With r2SCAN, we obtain for Ca2Al(SO4)2ClF2·4H2O (I4/m) a highest LO frequency of the IR-active modes of 3551 cm^-1.